trigonal Ag2 Ba3 P4 Zn2 (space group #164) | r2SCAN+rVV10 | average Bader volume of Ba: 26.1 Å3 | average Bader volume of Ag: 21.9 Å3 | average Bader volume of Zn: 16.2 Å3 | average Bader volume of P: 28.0 Å3
hexagonal Pd6 Si1 Zn2 (space group #189) | DFT (r2SCAN) | average Bader volume of Pd: 16.2 Å3 | average Bader volume of Zn: 11.4 Å3 | average Bader volume of Si: 8.9 Å3